Simulation summary

BeO (P63/m), neutral H_i center, 36-atom cell by r²SCAN => total magnetization of the cell 1 μ_B, largest atomic spin magnetic moment 0.374 μ_B
SnGe4SiN8 (I-4), neutral V_Ge center, 28-atom cell by GGA-PBEsol => total magnetization of the cell 4 μ_B, largest atomic spin magnetic moment 0.568 μ_B
SiO2 (P1), Fe substituting for Si (site 4 of 4), 1 in 8 by r²SCAN => total magnetization of the cell 4 μ_B, largest atomic spin magnetic moment 3.088 μ_B
Cs4Au2AsBi (Amm2), neutral V_As center, 32-atom cell by r2SCAN+D3(BJ) (remark: doubtful) => total magnetization of the cell 1 μ_B
α-V2O5 (Pmmn), Al substituting for V, 1 in 8 by N12 => total magnetization of the cell 2 μ_B, largest atomic spin magnetic moment 1.323 μ_B
laitakarite (Bi4Se3), vanadium dopant on a Bi site (3-fold site), 1 in 16 by rVV10 (remark: doubtful: the moment doesn't fit the electron count, so bands are partly filled on this k-mesh) => total magnetization of the cell 2.296 μ_B, largest atomic spin magnetic moment 2.287 μ_B
Ti2WCo (P4/mmm), neutral Ti vacancy, 32-atom cell by GGA-PBEsol (remark: doubtful) => total magnetization of the cell 0.388 μ_B
GeCu2O4 (C2/c), Au_Cu center, 1 in 8 by GGA-PBEsol (remark: doubtful: it relaxed to a cell whose proportions differ from the given one's by over 8%) => total magnetization of the cell 0.658 μ_B, largest atomic spin magnetic moment 0.519 μ_B
Cd4HgZnTe6 (R3), Bi_Te center (next to 4 Cd), 1 in 12 by HLE16 (remark: doubtful) => total magnetization of the cell 1 μ_B
rock-salt HfC, Cr_Hf center, 1 in 16 by HSE (remark: doubtful) => total magnetization of the cell 2.637 μ_B
Y6IrO12 (R-3), Lu substituting for Y, 1 in 12 by vdW-DF2 => total magnetization of the cell 5.998 μ_B, largest atomic spin magnetic moment 1.572 μ_B
β-GaTe, Co_Ga center, 1 in 16 by TASK => total magnetization of the cell 2.027 μ_B, largest atomic spin magnetic moment 2.087 μ_B
pyrochlore Y2Mo2O7, W_Mo center, 1 in 8 by HSE12s => total magnetization of the cell 16 μ_B, largest atomic spin magnetic moment 1.764 μ_B
Ba3CaFe2O9 (P-3m1), Al substituting for Fe, 1 in 4 by r2SCAN+rVV10 (remark: doubtful: the moment doesn't fit the electron count, so bands are partly filled on this k-mesh) => total magnetization of the cell 2.008 μ_B, largest atomic spin magnetic moment 2.391 μ_B
Li2O (P42/mnm), P_O center, 1 in 8 by SCAN => total magnetization of the cell 1 μ_B, largest atomic spin magnetic moment 0.354 μ_B
AcZn2PN4 (I-42m), neutral N vacancy, 32-atom cell by HSE (remark: doubtful) => total magnetization of the cell 0.499 μ_B, largest atomic spin magnetic moment 0.046 μ_B